Compound  Case  Theory  Remark  Cd–Se(leaving group) Wiberg bond index  IAO-derived charge of the cadmium center [e]  Intrinsic atomic orbital (IAO) charge of the departing selenium [e]
the fifth transition state in the aqueous oxidation of the Cd-Se bond of Cd(OH)(H2O)2-SeH (a cluster model of CdSe) by Br2  3 further explicit waters, etchant at 1 mol/L, multistep oxidation; at this point: Cd-Se breaks  ωB97M-V/SMD//B3LYP-D4  the vibrations don't confirm a saddle  0.06  1.50  0.09